DFT results

crystal & symmetry & method & result & lab value \\
\hline
PtAu$_{2}$ & I4/mmm, #139 & r2SCAN & calculated density 19.52 g/cm3; energy relative to competing phases 34 meV atom⁻¹; cohesive energy 4.11 eV per atom; DOS at E$_{F}$ 0.42 per eV per atom & - \\
Bi$_{2}$SeCl & R$\bar{3}$m, #166 & r²SCAN+rVV10 & calculated density 7.09 g/cm3; energy relative to competing phases 36 meV atom⁻¹; cohesive energy 2.86 eV per atom; DOS at E$_{F}$ 0.06 per eV per atom & - \\
NaSi2BO6 & P43 & r2SCAN & calculated density 2.69 g/cm3; cohesive energy 6.16 eV per atom & - \\
ScBC & P6$_{3}$/mmc, #194 & r2SCAN & calculated density 4.20 g/cm3; cohesive energy 6.60 eV per atom; DOS at E$_{F}$ 0.116 per eV per atom & - \\
LaI$_{3}$ (lanthanum(III) iodide) & Cmcm, #63 & r²SCAN+D4 & calculated density 5.39 g/cm3; energy relative to competing phases -183 meV atom⁻¹ & density 5.63 g/cm³ \\
half-Heusler MgCuSb & F$\bar{4}$3m, #216 & r2SCAN & calculated density 5.88 g/cm3; energy relative to competing phases -50 meV atom⁻¹; cohesive energy 3.05 eV per atom; DOS at E$_{F}$ 0.11 per eV per atom & - \\
Na3LuSi2O7 & P63/m & r2SCAN & calculated density 3.98 g/cm3; energy relative to competing phases 9 meV atom⁻¹; cohesive energy 5.72 eV per atom & - \\
LiNi$_{3}$O$_{4}$ & Pm$\bar{3}$m, #221 & r²SCAN+U & calculated density 5.95 g/cm3; energy relative to competing phases 64 meV atom⁻¹; DOS at E$_{F}$ 0.22 per eV per atom & - \\
NaTlO & Pnma & r2SCAN & calculated density 7.16 g/cm3; energy relative to competing phases 28 meV atom⁻¹; cohesive energy 3.05 eV per atom & - \\
LuF$_{3}$ (lutetium(III) fluoride) & Pm$\bar{3}$m, #221 & r2SCAN & calculated density 4.96 g/cm3; cohesive energy 6.05 eV per atom & LuF3 (orthorhombic, Pnma): density 8.3 g/cm³ (298 K) \\
MgAl3Te4I & R3m & r²SCAN+rVV10 & calculated density 4.33 g/cm3; energy relative to competing phases 17 meV atom⁻¹; cohesive energy 3.37 eV per atom & - \\
WSiSe$_{4}$ & Pca2$_{1}$, #29 & r²SCAN+rVV10 & calculated density 5.48 g/cm3; energy relative to competing phases 32 meV atom⁻¹; cohesive energy 4.53 eV per atom & - \\